{"compound": "the aqueous cleavage of the Si-Si bond of SiH(SiH3)2-SiH3 (a cluster model of silicon) by HF", "system": "2 further explicit waters, etchant at 1 mol/L, direct path with no adduct", "method": "r2SCAN-D4/SMD//B3LYP-D4", "remark": "this method missed its lab check", "Gibbs energy of the reactant complex relative to the separated reactants (25 °C) [kJ/mol]": 31.2, "Gibbs energy of the transition state relative to the separated reactants (Si-F forms, Si-Si breaks and 3 H transfers, 25 °C) [kJ/mol]": 132.6, "Gibbs energy of the product complex relative to the separated reactants (25 °C) [kJ/mol]": -23.7}
{"compound": "clean 2-layer Ge/Si(001)-2×1", "system": "neutral Te atom on Si's site, 2.36 nm² supercell", "method": "r2SCAN+rVV10", "remark": "includes a rearrangement of the surface; the dopant has lost some of that site's bonds", "mean length of the Te atom's bonds to the host (in the fourth atomic layer (under a dimer row)) [Å]": 2.59}